Calculations on diffusion of interstitial Zn in BiZn2O2(PO4) in Pnma, No. 62 (ion charge: 2, path: the easiest) with r²SCAN on a learned potential's paths yield a migration energy ΔEm of 0.53 eV.
Calculations on the Hf(Ba) defect in BaHf2O5 (barium hafnium oxide) in C2/m, No. 12 (site multiplicity 4, Wyckoff letter i, coordinates 0.15, 0, 0.5) with r²SCAN with HSE06 band edges (remark: further charges may be stable) yield a ZPL energy for hole capture by the +1 charge state of 4.27 eV, a relaxation energy for hole capture in charge state +1 of 2.17 eV, an avg. phonon energy (h⁺ capture at q = +1) of 35 meV, a ΔEb (classical, nonradiative hole capture, q = +1) of 0.50 eV, an Eem (radiative h⁺ capture, initial charge +1) of 2.09 eV and a PL band width W(300 K) for hole capture by the +1 state of 0.85 eV.